First-principles data

We ran r2SCAN+rVV10 on a shorted metal-ferroelectric-metal structure of Pca2_1 Hf₀.₅Zr₀.₅O₂(001) with Mo(110) as top and bottom electrodes (8 cation planes thick, ordered alloy, bcc Mo strained to fit the film, abrupt single-domain model, polarization counted from cubic fluorite, polarized from bottom to top, with one O vacancy between cation planes 4 and 5 from the bottom, on a site that is fourfold in the bulk, one per 79 Å², neutral cell, planes counted from the interface that the polarization points away from) (remark: not checked against measurements) and found that its DOS at the Fermi level in cation layer 1 is 0.097 per eV per cation, its DOS at the Fermi level in cation layer 2 is 0.0057 per eV per cation, its DOS at the Fermi level in cation layer 3 is 0.00043 per eV per cation, its DOS at the Fermi level in cation layer 4 is 0.0023 per eV per cation, its DOS at the Fermi level in cation layer 5 is 0.0019 per eV per cation and its DOS at the Fermi level in cation layer 6 is 0.00073 per eV per cation.